Simulation summary

With HISS, we obtain for a regular Si-O bond near the interface of SiO2 on Si(001) (0.7 Å into the amorphous SiO2 from interface 1, total charge 0, reaction: among the atoms of Si-O + HF, a step that breaks F-H and forms Si-F and O-H) (remark: one path at one site in one model; a more direct path may be much lower; not checked against measurements) a transition-state energy relative to the isolated neutral site and gas-phase HF of 1.12 eV.